Calculated properties

Mg3HgSeSTe2 (P3m1) | MACE-MPA-0 (machine-learned potential) | cell volume per atom: 30.5 Å3/atom